Computed values

With GGA-PBEsol, we obtain for Pd$_{4}$Ag$_{4}$AlGa (space group #65) a mean Ga–neighbor distance (12 nearest neighbors) of 2.674 Å.